Relaxed structures from a DFT study of EtCpH adsorbed on Ni/Si-terminated NiSi(111) precovered with 1.9 (EtCp) per nm²

They can include metastable forms and reference structures, such as a clean host or a free molecule. Learned potentials proposed many of the starting structures, and made any amorphous part.

A slab (C28H37Ni56Si64), relaxed in rev-vdW-DF2 with the first 68 atoms held:
185
Lattice="12.7812 0 0 -2.3901 12.0786 0 0 0 27.5" pbc="T T F"
Si 12.391 1.375 6
Si 5.402 4.395 6
Si 11.195 7.415 6
Si 4.207 10.434 6
Ni 7.761 0.351 6.214
Ni 0.773 3.371 6.214
Ni 6.566 6.391 6.214
Ni -0.422 9.41 6.214
Si 2.795 2.331 6.349
Si 8.588 5.351 6.349
Si 1.6 8.37 6.349
Si 7.393 11.39 6.349
Si 8.068 2.721 6.425
Si 1.08 5.741 6.425
Si 6.873 8.76 6.425
Si -0.115 11.78 6.425
Ni 10.09 1.681 6.56
Ni 3.102 4.701 6.56
Ni 8.895 7.721 6.56
Ni 1.907 10.74 6.56
Si 5.46 0.657 6.774
Si 11.253 3.677 6.774
Si 4.265 6.697 6.774
Si 10.058 9.716 6.774
Ni 4.741 2.824 7.511
Ni 10.534 5.844 7.511
Ni 3.546 8.863 7.511
Ni 9.339 11.883 7.511
Ni 1.213 1.257 7.78
Ni 7.007 4.277 7.78
Ni 0.018 7.296 7.78
Ni 5.811 10.316 7.78
Si 7.483 0.404 8.517
Si 0.494 3.424 8.517
Si 6.288 6.443 8.517
Si -0.701 9.463 8.517
Ni 8.646 2.4 8.731
Ni 1.658 5.42 8.731
Ni 7.451 8.439 8.731
Ni 0.463 11.459 8.731
Si 10.668 1.36 8.866
Si 3.16 1.75 8.942
Si 3.68 4.379 8.866
Si 8.953 4.77 8.942
Si 9.473 7.399 8.866
Si 1.965 7.789 8.942
Si 2.485 10.419 8.866
Si 7.758 10.809 8.942
Ni 5.182 0.71 9.077
Ni 10.975 3.73 9.077
Ni 3.987 6.749 9.077
Ni 9.78 9.769 9.077
Si 6.345 2.706 9.291
Si -0.643 5.725 9.291
Si 5.15 8.745 9.291
Si -1.838 11.765 9.291
Ni -0.167 1.853 10.028
Ni 5.627 4.873 10.028
Ni -1.362 7.892 10.028
Ni 4.432 10.912 10.028
Ni 9.087 0.286 10.296
Ni 2.099 3.305 10.296
Ni 7.892 6.325 10.296
Ni 0.903 9.345 10.296
Si 8.368 2.453 11.033
Si 1.38 5.472 11.033
Si 7.173 8.492 11.033
Si 0.185 11.512 11.033
Ni 9.531 4.465 11.249
Ni 3.743 1.454 11.252
Ni 2.559 7.488 11.267
Ni 8.346 10.5 11.285
Si 5.738 0.38 11.412
Si 11.52 3.383 11.42
Si 4.057 3.791 11.433
Si 4.566 6.418 11.406
Si 2.862 9.827 11.438
Si 11.038 0.768 11.452
Si 9.834 6.809 11.484
Si 10.321 9.398 11.458
Ni 6.088 2.736 11.594
Ni -0.912 5.739 11.57
Ni 4.895 8.765 11.581
Ni -2.11 11.769 11.57
Si 1.471 1.706 11.721
Si 0.277 7.749 11.729
Si 6.079 10.767 11.732
Si 7.256 4.751 11.751
Ni 7.646 0.861 12.58
Ni 0.639 3.895 12.586
Ni 6.452 6.948 12.648
Ni -0.549 9.935 12.59
Ni 9.919 2.307 12.817
Ni 2.932 5.321 12.785
Ni 1.751 11.38 12.782
Ni 8.756 8.342 12.915
Si 3.358 1.337 13.637
Ni 4.551 3.358 13.626
Si 9.162 4.347 13.628
Ni 3.377 9.401 13.638
Ni 11.557 0.351 13.66
Ni 10.402 6.382 13.679
Si 2.175 7.384 13.657
Si 7.994 10.406 13.694
Ni 1.05 1.677 13.85
Ni 6.809 4.694 13.914
Ni -0.11 7.723 13.871
Ni 5.672 10.713 13.87
Si 6.793 2.505 13.973
Si 11.807 2.658 14.049
Si -0.214 5.52 14.008
Si 4.816 5.717 13.976
Si -1.446 11.559 13.986
Si 3.641 11.702 14.024
Si 5.534 8.515 14.089
Si 9.312 0.609 14.238
Si 2.323 3.636 14.213
Si 10.657 8.679 14.165
Si 1.139 9.713 14.207
Si 8.174 6.556 14.297
C 7.09 1.67 15.693
C 0.13 4.668 15.719
C -1.024 10.798 15.714
C 6.173 0.423 15.807
C 11.982 3.431 15.839
C 6.292 5.461 15.798
C 5.039 6.346 15.751
C 1.564 4.111 15.945
C 5.538 7.793 15.9
C -1.853 9.504 15.946
C 0.451 10.35 15.909
C 8.525 1.125 15.951
C 7.495 6.356 16.114
H 5.179 0.666 16.215
H 10.998 3.671 16.273
H 1.1 11.158 16.288
H 9.172 1.869 16.446
H 6.194 4.573 16.439
H 9.949 9.708 16.411
H 2.996 1.526 16.509
H 6.834 2.404 16.482
H 2.218 4.837 16.454
H -0.112 5.402 16.509
H 4.241 6.06 16.456
H 10.3 6.464 16.517
H 4.825 8.426 16.452
H 7.55 8.546 16.454
H -1.278 11.552 16.483
C 0.032 2.458 16.627
H 8.65 4.621 16.642
C 6.893 7.677 16.626
C 4.6 11.557 16.64
C 1.333 2.83 16.708
H 2.307 8.393 16.741
C -0.92 8.675 16.796
C 0.338 9.166 16.819
H 7.794 11 16.767
C 5.891 11.95 16.753
H 12.414 1.522 17.026
C 8.414 5.61 17.081
H 4.196 10.634 17.064
C 2.454 2.051 17.324
H -1.224 7.779 17.325
H 3.985 3.606 17.418
C 9.7 6.326 17.432
C 1.547 8.632 17.516
C 6.992 11.258 17.489
H 6.719 7.602 17.721
H 0.948 6.561 17.838
H 9.5 7.319 17.866
H 6.619 10.308 17.903
H 2.038 1.264 17.974
H 7.826 5.406 17.999
C 3.469 2.904 18.092
H 1.998 9.458 18.101
H 10.399 0.978 18.22
H 10.303 5.754 18.155
C 1.322 7.42 18.414
C 9.991 0.034 18.609
H 4.237 2.268 18.557
H 2.983 3.49 18.887
H 2.26 7.113 18.899
H 8.421 11.574 19.107
H 0.588 7.639 19.204
H 9.234 0.284 19.368

A slab (C28H37Ni56Si64), relaxed in rev-vdW-DF2 with the first 68 atoms held:
185
Lattice="12.7812 0 0 -2.3901 12.0786 0 0 0 27.5" pbc="T T F"
Si 12.391 1.375 6
Si 5.402 4.395 6
Si 11.195 7.415 6
Si 4.207 10.434 6
Ni 7.761 0.351 6.214
Ni 0.773 3.371 6.214
Ni 6.566 6.391 6.214
Ni -0.422 9.41 6.214
Si 2.795 2.331 6.349
Si 8.588 5.351 6.349
Si 1.6 8.37 6.349
Si 7.393 11.39 6.349
Si 8.068 2.721 6.425
Si 1.08 5.741 6.425
Si 6.873 8.76 6.425
Si -0.115 11.78 6.425
Ni 10.09 1.681 6.56
Ni 3.102 4.701 6.56
Ni 8.895 7.721 6.56
Ni 1.907 10.74 6.56
Si 5.46 0.657 6.774
Si 11.253 3.677 6.774
Si 4.265 6.697 6.774
Si 10.058 9.716 6.774
Ni 4.741 2.824 7.511
Ni 10.534 5.844 7.511
Ni 3.546 8.863 7.511
Ni 9.339 11.883 7.511
Ni 1.213 1.257 7.78
Ni 7.007 4.277 7.78
Ni 0.018 7.296 7.78
Ni 5.811 10.316 7.78
Si 7.483 0.404 8.517
Si 0.494 3.424 8.517
Si 6.288 6.443 8.517
Si -0.701 9.463 8.517
Ni 8.646 2.4 8.731
Ni 1.658 5.42 8.731
Ni 7.451 8.439 8.731
Ni 0.463 11.459 8.731
Si 10.668 1.36 8.866
Si 3.16 1.75 8.942
Si 3.68 4.379 8.866
Si 8.953 4.77 8.942
Si 9.473 7.399 8.866
Si 1.965 7.789 8.942
Si 2.485 10.419 8.866
Si 7.758 10.809 8.942
Ni 5.182 0.71 9.077
Ni 10.975 3.73 9.077
Ni 3.987 6.749 9.077
Ni 9.78 9.769 9.077
Si 6.345 2.706 9.291
Si -0.643 5.725 9.291
Si 5.15 8.745 9.291
Si -1.838 11.765 9.291
Ni -0.167 1.853 10.028
Ni 5.627 4.873 10.028
Ni -1.362 7.892 10.028
Ni 4.432 10.912 10.028
Ni 9.087 0.286 10.296
Ni 2.099 3.305 10.296
Ni 7.892 6.325 10.296
Ni 0.903 9.345 10.296
Si 8.368 2.453 11.033
Si 1.38 5.472 11.033
Si 7.173 8.492 11.033
Si 0.185 11.512 11.033
Ni 3.743 1.454 11.253
Ni 9.533 4.465 11.25
Ni 2.558 7.488 11.265
Ni 8.346 10.501 11.281
Si 5.74 0.382 11.41
Si 11.523 3.383 11.419
Si 4.057 3.791 11.432
Si 4.567 6.419 11.404
Si 2.863 9.828 11.437
Si 11.039 0.767 11.456
Si 9.835 6.807 11.481
Si 10.321 9.4 11.454
Ni 6.089 2.737 11.594
Ni -0.911 5.738 11.568
Ni 4.895 8.765 11.58
Ni -2.108 11.77 11.572
Si 1.47 1.707 11.723
Si 7.257 4.75 11.75
Si 0.275 7.749 11.734
Si 6.079 10.767 11.733
Ni 7.648 0.862 12.581
Ni 0.64 3.898 12.591
Ni 6.452 6.947 12.648
Ni -0.549 9.937 12.596
Ni 9.924 2.31 12.817
Ni 2.933 5.322 12.783
Ni 1.752 11.384 12.781
Ni 8.748 8.335 12.906
Si 3.36 1.339 13.64
Ni 4.553 3.359 13.625
Si 9.162 4.345 13.628
Ni 3.383 9.403 13.635
Ni 11.565 0.353 13.667
Ni 10.403 6.38 13.677
Si 2.179 7.386 13.65
Si 7.998 10.408 13.69
Ni 1.052 1.68 13.853
Ni 6.806 4.693 13.912
Ni -0.108 7.726 13.88
Ni 5.678 10.717 13.875
Si 6.792 2.504 13.976
Si -0.21 5.522 14.016
Si 4.816 5.721 13.97
Si -1.432 11.562 14.001
Si 3.645 11.704 14.02
Si 11.81 2.667 14.056
Si 5.541 8.518 14.087
Si 10.649 8.689 14.128
Si 9.319 0.616 14.236
Si 2.327 3.636 14.211
Si 1.151 9.718 14.203
Si 8.175 6.55 14.3
C 7.095 1.668 15.695
C 0.146 4.677 15.731
C 5.03 6.35 15.745
C -1.014 10.777 15.725
C 6.184 0.415 15.806
C 11.993 3.442 15.85
C 6.277 5.458 15.794
C 8.534 1.132 15.949
C 1.579 4.109 15.946
C 5.538 7.794 15.898
C -1.865 9.488 15.912
C 0.458 10.309 15.917
C 7.485 6.343 16.115
H 5.192 0.648 16.225
H 11.01 3.684 16.285
H 1.106 11.094 16.34
H 9.178 1.876 16.446
H 6.171 4.569 16.432
H 4.229 6.068 16.447
H 4.827 8.43 16.45
H 9.944 9.686 16.395
H 2.972 1.48 16.481
H 6.835 2.398 16.486
H 2.239 4.829 16.457
H -0.08 5.411 16.527
H 10.293 6.367 16.523
H 7.555 8.532 16.46
H -1.267 11.518 16.506
C 0.04 2.462 16.63
C 6.891 7.667 16.628
C 4.624 11.544 16.621
C 1.344 2.825 16.704
H 8.598 4.584 16.653
H 2.311 8.299 16.678
C -0.939 8.6 16.698
C 0.328 9.067 16.747
C 5.912 11.948 16.739
H 7.825 11.017 16.751
H 12.419 1.526 17.026
H 4.233 10.611 17.033
C 8.384 5.58 17.089
H -1.239 7.668 17.165
C 2.465 2.03 17.303
H 4.033 3.548 17.331
C 9.688 6.263 17.439
C 1.497 8.425 17.422
C 7.016 11.258 17.472
H 6.713 7.592 17.722
H 1.22 7.413 17.763
H 9.517 7.267 17.858
H 6.651 10.301 17.874
H 2.048 1.26 17.974
C 3.521 2.867 18.03
H 7.789 5.394 18.005
H 10.399 0.982 18.227
H 10.271 5.682 18.172
H 2.289 10.271 18.299
H 4.287 2.218 18.48
C 10 0.03 18.605
C 2.026 9.247 18.607
H 3.073 3.474 18.832
H 2.927 8.784 19.036
H 8.433 11.573 19.101
H 9.236 0.263 19.361
H 1.267 9.321 19.399

A slab (C28H37Ni56Si64), relaxed in rev-vdW-DF2 with the first 68 atoms held:
185
Lattice="12.7812 0 0 -2.3901 12.0786 0 0 0 27.5" pbc="T T F"
Si 12.391 1.375 6
Si 5.402 4.395 6
Si 11.195 7.415 6
Si 4.207 10.434 6
Ni 7.761 0.351 6.214
Ni 0.773 3.371 6.214
Ni 6.566 6.391 6.214
Ni -0.422 9.41 6.214
Si 2.795 2.331 6.349
Si 8.588 5.351 6.349
Si 1.6 8.37 6.349
Si 7.393 11.39 6.349
Si 8.068 2.721 6.425
Si 1.08 5.741 6.425
Si 6.873 8.76 6.425
Si -0.115 11.78 6.425
Ni 10.09 1.681 6.56
Ni 3.102 4.701 6.56
Ni 8.895 7.721 6.56
Ni 1.907 10.74 6.56
Si 5.46 0.657 6.774
Si 11.253 3.677 6.774
Si 4.265 6.697 6.774
Si 10.058 9.716 6.774
Ni 4.741 2.824 7.511
Ni 10.534 5.844 7.511
Ni 3.546 8.863 7.511
Ni 9.339 11.883 7.511
Ni 1.213 1.257 7.78
Ni 7.007 4.277 7.78
Ni 0.018 7.296 7.78
Ni 5.811 10.316 7.78
Si 7.483 0.404 8.517
Si 0.494 3.424 8.517
Si 6.288 6.443 8.517
Si -0.701 9.463 8.517
Ni 8.646 2.4 8.731
Ni 1.658 5.42 8.731
Ni 7.451 8.439 8.731
Ni 0.463 11.459 8.731
Si 10.668 1.36 8.866
Si 3.16 1.75 8.942
Si 3.68 4.379 8.866
Si 8.953 4.77 8.942
Si 9.473 7.399 8.866
Si 1.965 7.789 8.942
Si 2.485 10.419 8.866
Si 7.758 10.809 8.942
Ni 5.182 0.71 9.077
Ni 10.975 3.73 9.077
Ni 3.987 6.749 9.077
Ni 9.78 9.769 9.077
Si 6.345 2.706 9.291
Si -0.643 5.725 9.291
Si 5.15 8.745 9.291
Si -1.838 11.765 9.291
Ni -0.167 1.853 10.028
Ni 5.627 4.873 10.028
Ni -1.362 7.892 10.028
Ni 4.432 10.912 10.028
Ni 9.087 0.286 10.296
Ni 2.099 3.305 10.296
Ni 7.892 6.325 10.296
Ni 0.903 9.345 10.296
Si 8.368 2.453 11.033
Si 1.38 5.472 11.033
Si 7.173 8.492 11.033
Si 0.185 11.512 11.033
Ni 3.743 1.454 11.254
Ni 9.532 4.464 11.25
Ni 2.559 7.488 11.268
Ni 8.345 10.5 11.283
Si 5.737 0.38 11.413
Si 11.521 3.381 11.424
Si 4.056 3.791 11.435
Si 4.564 6.416 11.408
Si 2.862 9.827 11.439
Si 11.037 0.769 11.454
Si 9.833 6.809 11.48
Si 10.319 9.398 11.457
Ni 6.087 2.736 11.594
Ni -0.913 5.739 11.569
Ni 4.894 8.764 11.581
Ni -2.112 11.77 11.57
Si 1.472 1.706 11.72
Si 0.278 7.748 11.727
Si 6.078 10.767 11.732
Si 7.256 4.75 11.751
Ni 7.646 0.861 12.58
Ni 0.641 3.894 12.584
Ni 6.45 6.947 12.648
Ni -0.549 9.933 12.582
Ni 9.924 2.31 12.822
Ni 2.928 5.317 12.789
Ni 1.749 11.379 12.783
Ni 8.753 8.342 12.912
Si 3.354 1.335 13.643
Ni 4.545 3.356 13.628
Si 9.16 4.346 13.629
Ni 3.374 9.399 13.638
Ni 11.556 0.353 13.661
Ni 10.397 6.381 13.673
Si 2.171 7.382 13.656
Si 7.993 10.407 13.692
Ni 1.051 1.677 13.849
Ni 6.807 4.693 13.914
Ni -0.114 7.726 13.867
Ni 5.672 10.713 13.871
Si 6.789 2.503 13.973
Si -0.218 5.524 13.994
Si 4.814 5.714 13.975
Si -1.45 11.559 13.97
Si 3.64 11.7 14.024
Si 11.812 2.654 14.07
Si 5.532 8.515 14.087
Si 9.311 0.611 14.238
Si 2.314 3.633 14.226
Si 10.652 8.674 14.163
Si 1.134 9.713 14.208
Si 8.171 6.556 14.295
C 7.088 1.667 15.693
C 0.121 4.692 15.71
C 5.037 6.345 15.749
C -1.038 10.797 15.696
C 6.173 0.419 15.807
C 6.29 5.46 15.797
C 11.984 3.449 15.853
C 5.535 7.792 15.898
C -1.866 9.506 15.939
C 0.437 10.359 15.906
C 8.524 1.125 15.951
C 1.555 4.145 15.952
C 7.493 6.356 16.112
H 5.178 0.659 16.217
H 10.993 3.697 16.269
H 1.078 11.175 16.28
H 9.169 1.87 16.446
H 6.191 4.572 16.438
H 2.215 4.887 16.436
H 4.822 8.425 16.45
H 9.934 9.716 16.397
H -1.303 11.561 16.448
H 6.83 2.401 16.482
H -0.127 5.435 16.49
H 4.24 6.057 16.455
H 10.297 6.472 16.518
H 7.548 8.545 16.452
H 8.652 4.622 16.639
C 6.891 7.676 16.624
C 4.602 11.553 16.639
H 3.109 1.762 16.738
C 0.029 2.516 16.695
C 1.322 2.909 16.782
H 2.291 8.413 16.77
C -0.936 8.691 16.804
C 0.321 9.184 16.827
H 7.799 11.006 16.763
C 5.893 11.949 16.752
H 12.401 1.606 17.14
C 8.413 5.61 17.08
H 4.2 10.629 17.062
H -1.241 7.799 17.341
C 9.697 6.329 17.432
C 2.459 2.25 17.496
C 1.525 8.658 17.538
C 6.996 11.259 17.486
H 6.718 7.602 17.719
H 3.096 3.042 17.933
H 0.922 6.589 17.872
H 9.493 7.32 17.869
H 6.627 10.306 17.898
H 7.825 5.404 17.997
H 1.971 9.488 18.12
H 1.481 0.413 18.18
H 10.391 0.984 18.221
H 10.302 5.756 18.153
C 1.292 7.453 18.444
C 9.992 0.035 18.608
C 2.073 1.248 18.582
H 2.226 7.15 18.939
H 2.969 0.819 19.052
H 8.429 11.579 19.1
H 0.552 7.679 19.226
H 9.236 0.275 19.371
H 1.473 1.733 19.367
